First-principles data

## dissociation of adsorbed SiH(CH<sub>3</sub>)<sub>3</sub> into adsorbed Si(CH<sub>3</sub>)<sub>3</sub> and H on CH<sub>3</sub>-precovered Ru(0001) (5.9 CH<sub>3</sub> per nm²), cell cross-section 1.02 nm^2
RPBE//rev-vdW-DF2 results
remark: an adsorbed state may be short-lived; the reactant is unbound in this method, so this means little
activation energy (E<sub>a</sub>) relative to the adsorbed reactant state: 0.77 eV

## reaction Si2H6* → 2 SiH3* on Si-terminated tetragonal WSi2(112) precovered with 4.0 N(CH3)2 per nm², cell cross-section 1.24 nm^2
r2SCAN+rVV10//rev-vdW-DF2 results
remark: the same calculation in rev-vdW-DF2 missed its lab check on clean surfaces' barriers; DFT didn't follow the whole path
activation energy (E<sub>a</sub>) relative to the adsorbed reactant state: 1.12 eV
reverse activation energy relative to the separately adsorbed products: 1.86 eV
apparent activation energy relative to the gas-phase reactant: 0.76 eV
ΔE<sub>TS</sub> relative to the clean surface (gas-phase reference for both): 0.65 eV

## elementary step CCO* + * → C2* + O* on Rh(100)
rev-vdW-DF2 results
remark: this method missed its lab check
activation energy (E<sub>a</sub>) relative to the adsorbed reactant state: 2.53 eV

## the reaction (Cp)* → CHCHCHCHCH* on Al-terminated NiAl(100)
rev-vdW-DF2 results
remark: this method missed its lab check
activation energy (E<sub>a</sub>) relative to the adsorbed reactant state: 1.61 eV

## O elimination from adsorbed MoO<sub>2</sub>(acac)2, giving MoO(acac)2* and O*, on Mo(110) at an B precoverage of 24.0 nm⁻², 1.75 nm² cell, acac: acetylacetonate
RPBE//rev-vdW-DF2 results
remark: a ligand has nearly left the adsorbed molecule; the barrier may be too high, as the path starts above the reactants' lowest state; the search may have missed a lower arrangement of the layer
activation energy (E<sub>a</sub>) relative to the adsorbed reactant state: 1.52 eV

## surface step Ti(C<sub>6</sub>H<sub>6</sub>)<sub>2</sub>* → Ti(C<sub>6</sub>H<sub>6</sub>)* + C<sub>6</sub>H<sub>6</sub>* on Si-terminated C54-TiSi<sub>2</sub>(111) with a preadsorbed Cl coverage of 8.8 nm⁻², cell cross-section 1.82 nm^2
optB88-vdW//rev-vdW-DF2 results
remark: the same calculation in rev-vdW-DF2 missed its lab check on clean surfaces' barriers; the surface itself rearranges; an adsorbed state may be short-lived; the layer has a lower arrangement that the search missed; the barrier may be far too high, as the path may not begin at the reactant's lowest pose; the layer rearranges into a higher form than its reference, and a lower one may exist; may include a further rebuilding of the surface; DFT didn't follow the whole path
activation energy (E<sub>a</sub>) relative to the adsorbed reactant state: 0.20 eV

## the reaction HCN* → CH* + N* on Al/Ru-terminated RuAl(110)
optB88-vdW//rev-vdW-DF2 results
remark: the same calculation in rev-vdW-DF2 missed its lab check
activation energy (E<sub>a</sub>) relative to the adsorbed reactant state: 1.39 eV
apparent activation energy relative to the gas-phase reactant: -0.76 eV

## the reaction Si3H8* → SiH3SiH2SiH2* + H* on Ni/Si-terminated NiSi(111) precovered with 1.9 (EtCp) per nm², 1.54 nm² cell
r2SCAN+rVV10//rev-vdW-DF2 results
remark: the same calculation in rev-vdW-DF2 missed its lab check on clean surfaces' barriers; a lower path, on which other bonds change too, may exist
activation energy (E<sub>a</sub>) relative to the adsorbed reactant state: 0.64 eV
reverse activation energy relative to the separately adsorbed products: 1.86 eV
apparent activation energy relative to the gas-phase reactant: -0.15 eV

## reaction Ir(EtCp)(CO)2* → Ir(EtCp)(CO)* + CO* on Ir(111) precovered with 5.6 CO per nm², cell cross-section 1.61 nm^2
rev-vdW-DF2 results
remark: this method missed its lab check on clean surfaces' barriers
activation energy (E<sub>a</sub>) relative to the adsorbed reactant state: 0.04 eV

## surface reaction CH<sub>3</sub>NC(CH)N* → CH<sub>3</sub>NCCH* + N* over θ-CuAl<sub>2</sub>(101) (Al/Cu termination)
rev-vdW-DF2 results
remark: this method missed its lab check; the surface itself rearranges
activation energy (E<sub>a</sub>) relative to the adsorbed reactant state: 1.18 eV

## breakdown of CH<sub>3</sub>CH already adsorbed on Co/Si-terminated CoSi<sub>2</sub>(110) into CH<sub>3</sub>* and CH*
rev-vdW-DF2 results
remark: this method missed its lab check
activation energy (E<sub>a</sub>) relative to the adsorbed reactant state: 2.03 eV

## splitting of surface-bound SiClI<sub>2</sub> into surface-bound SiI<sub>2</sub> and one chlorine adatom on the molybdenum/silicon-terminated (110) face of tetragonal MoSi<sub>2</sub>
r2SCAN+rVV10//rev-vdW-DF2 results
remark: the same calculation in rev-vdW-DF2 missed its lab check
activation energy (E<sub>a</sub>) relative to the adsorbed reactant state: 0.57 eV

## dissociation of Si<sub>3</sub>H<sub>8</sub>* into SiH<sub>3</sub>SiH<sub>2</sub>SiH<sub>2</sub>* and H* on the Si-terminated HfSi(210) surface (lattice parameters b < c < a)
r2SCAN+rVV10//rev-vdW-DF2 results
remark: the same calculation in rev-vdW-DF2 missed its lab check; an adsorbate has partly split
activation energy (E<sub>a</sub>) relative to the adsorbed reactant state: 0.27 eV

## the reaction Hf(NH)Cl* → HfCl* + NH* on Hf/N-terminated HfN(100)
RPBE//rev-vdW-DF2 results
activation energy (E<sub>a</sub>) relative to the adsorbed reactant state: 2.62 eV

## SiF<sub>4</sub>* → SiF<sub>3</sub>* + F* step on ZrSi<sub>2</sub>(021) with Si termination and axes c < a < b
optB88-vdW//rev-vdW-DF2 results
remark: the same calculation in rev-vdW-DF2 missed its lab check; DFT didn't follow the whole path
activation energy (E<sub>a</sub>) relative to the adsorbed reactant state: 0.26 eV
apparent activation energy relative to the gas-phase reactant: -0.02 eV

## elementary step AlBrI* → AlI* + Br* on D0₂₃-type ZrAl<sub>3</sub>(110) with Al termination
RPBE//rev-vdW-DF2 results
activation energy (E<sub>a</sub>) relative to the adsorbed reactant state: 0.24 eV

## reaction Ru(CO)4* → Ru(CO)3* + CO* on Ru/Si-terminated CsCl-type RuSi(110) precovered with 5.1 Cl per nm², cell cross-section 0.97 nm^2
optB88-vdW//rev-vdW-DF2 results
remark: the same calculation in rev-vdW-DF2 missed its lab check on clean surfaces' barriers; the layer rearranges into a higher form than its reference, and a lower one may exist; the barrier may be too high, as the path starts above the reactants' lowest state; the saddle has no imaginary mode on a rigid slab
activation energy (E<sub>a</sub>) relative to the adsorbed reactant state: 0.75 eV

## reaction Ni(tmeda)* → Ni* + tmeda* on Si-terminated NiSi2(111) precovered with 15.6 Ni per nm², 1.15 nm² cell, tmeda: tetramethylethylenediamine
optB88-vdW//rev-vdW-DF2 results
remark: the same calculation in rev-vdW-DF2 missed its lab check on clean surfaces' barriers; the barrier may be too high, as the path starts above the reactants' lowest state; the saddle has no imaginary mode on a rigid slab; the program warned about an electronic state
activation energy (E<sub>a</sub>) relative to the adsorbed reactant state: 0.70 eV
reverse activation energy relative to the separately adsorbed products: 0.73 eV
ΔE<sub>TS</sub> relative to the clean surface (gas-phase reference for both): 0.54 eV

## cleavage of hydrogen from surface-bound CNH, with CN and H both staying adsorbed, on Ni<sub>2</sub>Al<sub>3</sub>(10-11) terminated by aluminum
r2SCAN+rVV10//rev-vdW-DF2 results
remark: the same calculation in rev-vdW-DF2 missed its lab check
activation energy (E<sub>a</sub>) relative to the adsorbed reactant state: 1.74 eV

## reaction SiCl4* → SiCl3* + Cl* on Si-terminated PtSi(011) (axes b < a < c) precovered with 3.8 PF3 per nm², cell cross-section 1.58 nm^2
RPBE//rev-vdW-DF2 results
remark: the layer has a lower arrangement that the search missed; the barrier may be too high, as the path starts above the reactants' lowest state; the surface itself rearranges; the layer rearranges into a higher form than its reference, and a lower one may exist; the reactant is unbound in this method, so this means little
activation energy (E<sub>a</sub>) relative to the adsorbed reactant state: 2.12 eV

## cyclo[CH(SiH<sub>3</sub>)CHCHCHCH](a) → Cp(a) + SiH<sub>3</sub>(a) step on a Mo<sub>5</sub>Si<sub>3</sub>(110) slab with Si termination
r2SCAN+rVV10//rev-vdW-DF2 results
remark: the same calculation in rev-vdW-DF2 missed its lab check; it probably has a faster way to split
activation energy (E<sub>a</sub>) relative to the adsorbed reactant state: 1.21 eV
apparent activation energy relative to the gas-phase reactant: -0.75 eV

## reaction TiCpCl3* → TiCl3* + (Cp)* on Al-terminated γ-TiAl(110) precovered with 6.6 H per nm², cell cross-section 1.37 nm^2
RPBE//rev-vdW-DF2 results
remark: the layer rearranges into a lower form than its reference; counts from the reactant's rearranged layer; the top may be too high, as its layer is in a higher form than the reactant's; DFT didn't follow the whole path
activation energy (E<sub>a</sub>) relative to the adsorbed reactant state: 1.31 eV

## PCH<sub>3</sub>* → CH<sub>3</sub>* + P*, Al/Cu-terminated η2-CuAl(001), axes b < c < a
RPBE//rev-vdW-DF2 results
activation energy (E<sub>a</sub>) relative to the adsorbed reactant state: 1.23 eV

## splitting of adsorbed MoCl<sub>3</sub> into adsorbed MoCl<sub>2</sub> and one chlorine adatom on Si-terminated Mo<sub>3</sub>Si(110) with silicon predeposited at an areal density of 17.7 atoms/nm², cell cross-section 1.35 nm^2
RPBE//rev-vdW-DF2 results
remark: the surface itself rearranges; an adsorbed state may be short-lived; the search may have missed a lower arrangement of the layer
activation energy (E<sub>a</sub>) relative to the adsorbed reactant state: 0.05 eV
reverse activation energy relative to the separately adsorbed products: 0.76 eV